Sc2GaAlO6 [Cm], -1% uniaxial strain along [100] by PBEsol → energy relative to the unstrained cell 0.433 meV/atom, uniaxial stress, positive in tension -0.896 GPa
MgTe [Fm-3m, no. 225], ε_biax = +1% in the (001) plane by r2SCAN → energy relative to the unstrained cell 1.509 meV/atom, mean in-plane stress, positive in tension 1.006 GPa
LiLaW₂O₈ [I-4, no. 82], ε_biax = -1% in the (001) plane by PBEsol → energy relative to the unstrained cell 1.566 meV/atom, mean in-plane stress, positive in tension -1.654 GPa
In₂Ga₂PAs₃ [Pm, no. 6], ε_biax = -1.2% in the (001) plane by PET-OMat-S (machine-learned potential) → energy relative to the unstrained cell 2.695 meV/atom, mean in-plane stress, positive in tension -1.404 GPa
In₂GaAl₂Sb₅ [R3m, no. 160], +1% strain along [1-100], no Poisson relaxation by PBE → energy relative to the unstrained cell 0.707 meV/atom, uniaxial stress, positive in tension 0.737 GPa
rhombohedral Al₄C₃, +2% strain along [0001], no Poisson relaxation by PET-OMAD-S (machine-learned potential) → energy relative to the unstrained cell 4.832 meV/atom, uniaxial stress, positive in tension 6.592 GPa
LiInTe₂ [P3m1, no. 156], ε_biax = +1.5% in the (0001) plane by PBEsol → energy relative to the unstrained cell 2.652 meV/atom, mean in-plane stress, positive in tension 0.875 GPa
Al₃P₂As [Imm2, no. 44], ε_biax = +2.4% in the (001) plane by GFN1-xTB (tight binding) → energy relative to the unstrained cell 6.887 meV/atom, mean in-plane stress, positive in tension 2.081 GPa
rutile TiO₂ [P4₂/mnm, no. 136], +2% strain along [001], no Poisson relaxation by Buckingham (force field) → energy relative to the unstrained cell 5.419 meV/atom, uniaxial stress, positive in tension 8.424 GPa
Ca₃Cu₂FeO₆ [P4/mmm, no. 123], ε_biax = +1.5% in the (001) plane by PET-OMat-S (machine-learned potential) → energy relative to the unstrained cell 5.771 meV/atom, mean in-plane stress, positive in tension 5.040 GPa
K₂CdSiSe₄ [I-4, no. 82], uniaxially strained by +0.5% along [110] by PET-OMAD-S (machine-learned potential) → energy relative to the unstrained cell -0.038 meV/atom, uniaxial stress, positive in tension -0.079 GPa
Fe₂S₃ [R-3c, no. 167], +3% strain along [0001], no Poisson relaxation by PBEsol → energy relative to the unstrained cell 7.522 meV/atom, uniaxial stress, positive in tension 6.081 GPa
SnSiGe₂ [P3m1, no. 156], +2% (0001) biaxial strain, out-of-plane dimension fixed by PET-MAD-S 1.6 (machine-learned potential) → energy relative to the unstrained cell 9.032 meV/atom, mean in-plane stress, positive in tension 2.768 GPa
Bi₃Se₄Br [C2/m, no. 12], uniaxially strained by -1.6% along [010] by PBEsol → energy relative to the unstrained cell 1.459 meV/atom, uniaxial stress, positive in tension -1.032 GPa
WMoCuAl₅ [P4/mmm, no. 123], ε_biax = +3% in the (110) plane by SevenNet-l3i5 (machine-learned potential) → energy relative to the unstrained cell 21.13 meV/atom, mean in-plane stress, positive in tension 7.297 GPa
Mo₂SeTe₃ [P3m1, no. 156], uniaxially strained by -0.8% along [0001] by rev-vdW-DF2 → energy relative to the unstrained cell 0.304 meV/atom, uniaxial stress, positive in tension -0.403 GPa